Calculated properties

Crystal; Space group; Method; Result; experiment
perovskite ScVO3; -; HSE06; calculated minimum direct band gap 2.73 eV; -
Hf2ZrN4; Fd-3m; HSE06; "calculated minimum direct band gap 2.01 eV; calculated energy gap including spin-orbit interaction 1.79 eV"; -
Tl2HgSnTe4; I-42m; HSE06; calculated minimum direct band gap 0.81 eV; -
HgNO3; P21; HSE06; "calculated minimum direct band gap 4.31 eV; calculated energy gap including spin-orbit interaction 4.30 eV"; -
K2NiF4-type Ba2SnO4; -; HSE06; calculated minimum direct band gap 4.72 eV; -
ZrS3; P21/m; HSE06; "calculated minimum direct band gap 2.06 eV; calculated energy gap including spin-orbit interaction 1.97 eV"; smallest direct gap 2.57 eV (ZrSe3 type, single crystal, E perpendicular to b, optical absorption), optical gap 2.17 eV (monoclinic, single crystal, optical transmission)
Zr5Ti7O24; Pc; HSE06; "calculated minimum direct band gap 4.84 eV; calculated energy gap including spin-orbit interaction 4.84 eV"; -
spinel MgGa2O4; Fd-3m; HSE06; "calculated minimum direct band gap 5.11 eV; calculated energy gap including spin-orbit interaction 5.10 eV"; -